First-principles data

## ordered CdS0.125Se0.875 [Pm, monoclinic], +2.25% shear, axes [100] and [001]
PBEsol results
harmonic average of the effective mass of holes over crystal directions: 0.176 m_e
strain-induced change in total energy: 0.572 meV per atom
shear stress: 0.293 GPa